Compound & Space group & Method & Remark & Lowest optical-branch frequency at the BZ center (negative for an imaginary mode) [cm⁻¹] \\
\hline
RhPd4 & R-3m & PET-OMat-S (machine-learned potential) & - & 50.02 \\
Mn$_{3}$Ni$_{2}$ & P4/mmm & PET-OMat-S (machine-learned potential) & - & 78.06 \\
PdNiGe$_{2}$ & P2$_{1}$/m & MACE-MPA-0 (machine-learned potential) & - & 81.99 \\
Mg$_{4}$Ag$_{3}$ & I4/mmm & MACE-MPA-0 (machine-learned potential) & - & 61.08 \\
Cr4ZnC2P & P-6m2 & MACE-MPA-0 (machine-learned potential) & - & 86.82 \\
CaCu4Zn2 & I4/mmm & PET-OMat-S (machine-learned potential) & - & 97.09 \\
MoNi$_{5}$ & Cmmm & EAM (force field) & - & 164.7 \\
MnFe$_{2}$F$_{8}$ & I-42m & DFT (PBEsol) & not the ground state & -96.18 \\
Ir$_{8}$Pt & I4/mmm & MACE-MPA-0 (machine-learned potential) & - & 112.1 \\
Fe$_{5}$Sb$_{4}$ & I4/m & PET-OMat-S (machine-learned potential) & - & 73.64 \\
Ti2CoNiSi2 & Pmc21 & DFT (PBEsol) & - & 145.4 \\
SrNi$_{2}$ZnF$_{8}$ & Cmmm & DFT (PBEsol) & - & 18.95 \\
Mo2Ru3Ni & P3m1 & PET-OMat-S (machine-learned potential) & - & 65.89 \\
SrYAgSe$_{3}$ & P2$_{1}$/m & SevenNet-l3i5 (machine-learned potential) & - & 42.38 \\
Cs$_{2}$PtF$_{4}$Cl$_{2}$ & I4/mmm & SevenNet-0 (machine-learned potential) & - & 18.05 \\
Hf2CSi & P63/mmc & DFT (PBEsol) & - & 64.98 \\
Ca$_{2}$Pd$_{4}$InSn & P-3m1 & DFT (PBEsol) & - & 56.43 \\
Pd$_{4}$Au$_{3}$Al & I4/mmm & DFT (PBEsol) & - & 88.72 \\
Co$_{2}$Cu$_{5}$ & R-3m & DFT (PBEsol) & - & 53.31 \\
SnTaNbO6 & Cm & DFT (PBEsol) & - & -66.60 \\
Pd2Au3CuSn6 & P-3m1 & DFT (PBEsol) & - & 37.56 \\
Hf$_{2}$CN$_{4}$ & P-3m1 & SevenNet-0 (machine-learned potential) & - & 91.83 \\
InAu$_{2}$Sb & P-6m2 & MACE-MPA-0 (machine-learned potential) & - & 42.78 \\
InAl$_{2}$NP$_{2}$ & I-4m2 & DFT (PBEsol) & - & 79.32 \\
Au$_{3}$AgCu$_{2}$ & P4/mmm & DFT (PBEsol) & - & 54.17 \\
MnGaB & Cmmm & MACE-MPA-0 (machine-learned potential) & - & 69.06 \\
Fe$_{3}$Ni$_{5}$ & R3m & PET-OMat-S (machine-learned potential) & - & 20.39 \\
CuPtSb & F-43m & DFT (PBEsol) & - & 137.7 \\
MgCuAs & P6$_{3}$mc & DFT (PBEsol) & - & 99.24 \\
Co$_{3}$CuAl$_{4}$ & P2/m & MACE-MPA-0 (machine-learned potential) & - & 106.2 \\
LiMgCl2Br & P21/m & rVV10 & - & 51.09 \\
Y$_{2}$RuIn$_{3}$ & P6$_{3}$/mmc & DFT (PBEsol) & - & 50.65 \\